Computed values

- polar orthorhombic (Pca21) Hf0.5Zr0.5O2 with Pb on 3.12% of the cation sites and compensating vacancies on 1.56% of the O sites, stress-free, one quasi-random Zr16Hf15PbO63 cell, single domain, axis 1 the long one and 3 along the polarization as counted from fluorite: PBEsol (remark: not checked against measurements) piezoelectric constant d33 -2.1 pm/V, piezoelectric constant d31 -2.5 pm/V, piezoelectric constant d32 -3.0 pm/V, piezoelectric constant d15 -2.9 pm/V, piezoelectric constant d24 8.6 pm/V, piezoelectric constant d33,f of a clamped film (along c) -3.86 pm/V